Calculated properties

formula  system  theory  remark  result
gas-phase reaction ReCl6 → ReCl5 + Cl  -  ωB97M-V//PBE0-D3(BJ)  spin-orbit coupling is treated only roughly  bond dissociation enthalpy, ΔH_298 94.2 kJ mol⁻¹; ΔG_rxn at 298 K and 1 bar 52 kJ mol⁻¹; ΔG_rxn at 500 K and 1 bar 23 kJ mol⁻¹; ΔG_rxn at 700 K and 1 bar -6 kJ mol⁻¹
gas-phase reaction Mg(acac)2(NHMe2) → Mg(acac)2 + HNMe2  acac: acetylacetonato  ωB97M(2)//PBE0-D3(BJ)  not checked against measurements  bond dissociation enthalpy, ΔH_298 68.4 kJ mol⁻¹
the gas-phase reaction ReMe(CO)5 → ReMe(CO)4 + CO  -  r2SCAN-D4//PBE0-D3(BJ)  not checked against measurements  bond dissociation enthalpy, ΔH_298 165.5 kJ mol⁻¹
gas-phase reaction YI3 → YI2 + I  -  ωB97M(2)//PBE0-D3(BJ)  not checked against measurements  bond dissociation enthalpy, ΔH_298 369.0 kJ mol⁻¹